At the MACE-MPA-0 (machine-learned potential) level, substitutional Ge on the In site (GeIn) in cubic InN (1/16 substitution) shows a substitution energy E_sub of -0.32 eV. At the MACE-MPA-0+D3(BJ) (machine-learned potential) level, substitutional vanadium on the Mo site (site 1 of 2) in Mo2W2S3Se5 (P3m1) (1/6 substitution) shows a substitution energy E_sub of 0.16 eV. At the DFT (PBEsol) level, substitutional Ge on the Ga site (GeGa) (site 1 of 2) in InGa2BAs4 (Pm) (1/8 substitution) shows a substitution energy E_sub of 0.98 eV. At the DFT (PBE) level, substitutional Ga on the Fe site (GaFe) in Al9Fe2Ba (P6/mmm) (1/4 substitution) shows a substitution energy E_sub of 1.70 eV.